| Formula | Space group | Theory | Result |
|---|---|---|---|
| LiMoO2(AsO4) | Pna21 | DFT (r2SCAN) | O 2p electron count per atom (filled states) 4.8; centre of gravity of the occupied O 2p states with respect to the top of the valence band -2.32 eV |
| C₅H₈N₆O | P2₁/c | r²SCAN+rVV10 | C 2p electron count per atom (filled states) 2.3; centre of gravity of the occupied C 2p states with respect to the top of the valence band -6.01 eV; H 1s electron count per atom (filled states) 0.5; centre of gravity of the occupied H 1s states with respect to the top of the valence band -8.49 eV; O 2p electron count per atom (filled states) 4.8; centre of gravity of the occupied O 2p states with respect to the top of the valence band -3.51 eV |
| Ca₂MnZn₃Ge₄ | P4̄m2 | DFT (r2SCAN) | Ge 4p electron count per atom (filled states) 3.8; centre of gravity of the occupied Ge 4p states with respect to the Fermi energy -3.04 eV |
| GdSBr | P2₁/c | r²SCAN+rVV10 | Gd 5d electron count per atom (filled states) 1.7; Gd 4f electron count per atom (filled states) 7.1; centre of gravity of the occupied Gd 4f states with respect to the top of the valence band -4.23 eV; S 3p electron count per atom (filled states) 4.7; centre of gravity of the occupied S 3p states with respect to the top of the valence band -1.63 eV; Br 4p electron count per atom (filled states) 5.4 |
| Y3Pt7Ga4 | C2/m | DFT (r2SCAN) | Y 4d electron count per atom (filled states) 2.0; centre of gravity of the occupied Y 4d states with respect to the Fermi energy -3.17 eV; Pt 5d electron count per atom (filled states) 9.0; centre of gravity of the occupied Pt 5d states with respect to the Fermi energy -3.65 eV; Ga 4s electron count per atom (filled states) 1.2; centre of gravity of the occupied Ga 4s states with respect to the Fermi energy -7.42 eV |
| La₃AuZn₃ | Imm2 | DFT (r2SCAN) | Zn 3d electron count per atom (filled states) 9.9; centre of gravity of the occupied Zn 3d states with respect to the Fermi energy -7.30 eV |
| Fe₄OF₆ | C2/c | r²SCAN+U | Fe 3d electron count per atom (filled states) 6.1; centre of gravity of the occupied Fe 3d states with respect to the top of the valence band -3.35 eV; O 2p electron count per atom (filled states) 5.3; centre of gravity of the occupied O 2p states with respect to the top of the valence band -3.96 eV; F 2p electron count per atom (filled states) 5.7; centre of gravity of the occupied F 2p states with respect to the top of the valence band -5.42 eV |
| C₅H₆N₂O₂S | P1̄ | r²SCAN+rVV10 | N 2p electron count per atom (filled states) 3.4; centre of gravity of the occupied N 2p states with respect to the top of the valence band -6.12 eV; S 3p electron count per atom (filled states) 4.3; centre of gravity of the occupied S 3p states with respect to the top of the valence band -1.45 eV |
| RbSO₄F | P1̄ | DFT (r2SCAN) | F 2p electron count per atom (filled states) 5.1; centre of gravity of the occupied F 2p states with respect to the top of the valence band -4.31 eV |
| RbTl2MnBr6 | P1 | r²SCAN+U+rVV10 | Rb 4p electron count per atom (filled states) 6.0; centre of gravity of the occupied Rb 4p states with respect to the top of the valence band -9.95 eV; Tl 6s electron count per atom (filled states) 1.9; centre of gravity of the occupied Tl 6s states with respect to the top of the valence band -3.51 eV; Tl 6p electron count per atom (filled states) 0.9; Mn 3d electron count per atom (filled states) 5.1 |
| SrYCuTe₃ | Pnma | r²SCAN+rVV10 | Y 4d electron count per atom (filled states) 2.0; Cu 3d electron count per atom (filled states) 9.8; centre of gravity of the occupied Cu 3d states with respect to the top of the valence band -2.23 eV; Te 5s electron count per atom (filled states) 1.8; centre of gravity of the occupied Te 5s states with respect to the top of the valence band -11.09 eV; Te 5p electron count per atom (filled states) 4.9 |
| La₃AsS₅Br₂ | Cc | r²SCAN+rVV10 | S 3p electron count per atom (filled states) 4.6; centre of gravity of the occupied S 3p states with respect to the top of the valence band -1.87 eV; Br 4p electron count per atom (filled states) 5.4; centre of gravity of the occupied Br 4p states with respect to the top of the valence band -2.26 eV |
| Cs2YAgAt6 | Fm-3m | r²SCAN+rVV10 | At 6p electron count per atom (filled states) 5.5; centre of gravity of the occupied At 6p states with respect to the top of the valence band -1.39 eV |
| CaPd₄GaSn₂ | R3̄m | DFT (r2SCAN) | Sn 5s electron count per atom (filled states) 1.4; centre of gravity of the occupied Sn 5s states with respect to the Fermi energy -7.83 eV; Sn 5p electron count per atom (filled states) 2.9; centre of gravity of the occupied Sn 5p states with respect to the Fermi energy -3.25 eV |
| Au2CuGa | Amm2 | DFT (r2SCAN) | Ga 4p electron count per atom (filled states) 2.5; centre of gravity of the occupied Ga 4p states with respect to the Fermi energy -4.55 eV |
| CoNi₁₄Ru | Amm2 | DFT (r2SCAN) | Co 3d electron count per atom (filled states) 7.7; centre of gravity of the occupied Co 3d states with respect to the Fermi energy -2.94 eV; Ni 3d electron count per atom (filled states) 8.8; centre of gravity of the occupied Ni 3d states with respect to the Fermi energy -2.36 eV; Ru 4d electron count per atom (filled states) 7.5; centre of gravity of the occupied Ru 4d states with respect to the Fermi energy -3.22 eV |
| Rb₃Na₂PuF₉ | P3̄m1 | r²SCAN+U | Rb 4p electron count per atom (filled states) 6.0; centre of gravity of the occupied Rb 4p states with respect to the top of the valence band -8.06 eV; Pu 6d electron count per atom (filled states) 1.2; centre of gravity of the occupied Pu 6d states with respect to the top of the valence band -3.90 eV; Pu 5f electron count per atom (filled states) 4.7; centre of gravity of the occupied Pu 5f states with respect to the top of the valence band -1.38 eV |
| Cs4PaO2(CO3)3 | C2/c | DFT (r2SCAN) | C 2p electron count per atom (filled states) 1.4; centre of gravity of the occupied C 2p states with respect to the top of the valence band -5.31 eV; O 2p electron count per atom (filled states) 4.7; centre of gravity of the occupied O 2p states with respect to the top of the valence band -2.45 eV |
| V₄GaC₃ | P6₃/mmc | DFT (r2SCAN) | V 3d electron count per atom (filled states) 3.8; centre of gravity of the occupied V 3d states with respect to the Fermi energy -3.27 eV; Ga 4s electron count per atom (filled states) 1.2; centre of gravity of the occupied Ga 4s states with respect to the Fermi energy -6.75 eV; Ga 4p electron count per atom (filled states) 2.3; centre of gravity of the occupied Ga 4p states with respect to the Fermi energy -3.67 eV |
| RbHgPdCl5 | C2/c | r²SCAN+rVV10 | Rb 4p electron count per atom (filled states) 6.0; centre of gravity of the occupied Rb 4p states with respect to the top of the valence band -9.45 eV; Hg 5d electron count per atom (filled states) 10; centre of gravity of the occupied Hg 5d states with respect to the top of the valence band -6.00 eV; Pd 4d electron count per atom (filled states) 8.7; centre of gravity of the occupied Pd 4d states with respect to the top of the valence band -1.77 eV |
| SrIBr2 | C2/m | r²SCAN+rVV10 | I 5p electron count per atom (filled states) 5.0; centre of gravity of the occupied I 5p states with respect to the top of the valence band -1.79 eV; Br 4p electron count per atom (filled states) 5.7; centre of gravity of the occupied Br 4p states with respect to the top of the valence band -1.83 eV |
| samarium cobaltite | Pnma | r²SCAN+U | Sm 5d electron count per atom (filled states) 1.2; centre of gravity of the occupied Sm 5d states with respect to the top of the valence band -2.99 eV; Co 3d electron count per atom (filled states) 7.1; centre of gravity of the occupied Co 3d states with respect to the top of the valence band -2.24 eV; O 2p electron count per atom (filled states) 4.9; centre of gravity of the occupied O 2p states with respect to the top of the valence band -2.56 eV |
| Mn₂Fe₄Ga₂C | P4/mmm | DFT (r2SCAN) | Mn 3d electron count per atom (filled states) 5.6; centre of gravity of the occupied Mn 3d states with respect to the Fermi energy -3.07 eV; Fe 3d electron count per atom (filled states) 6.7; centre of gravity of the occupied Fe 3d states with respect to the Fermi energy -2.84 eV; Ga 4s electron count per atom (filled states) 1.3; centre of gravity of the occupied Ga 4s states with respect to the Fermi energy -7.64 eV |
| Rb2U2NpS6 | C2/m | r²SCAN+rVV10 | Np 5f electron count per atom (filled states) 4.1; centre of gravity of the occupied Np 5f states with respect to the Fermi energy -1.09 eV; S 3p electron count per atom (filled states) 4.6; centre of gravity of the occupied S 3p states with respect to the Fermi energy -3.52 eV |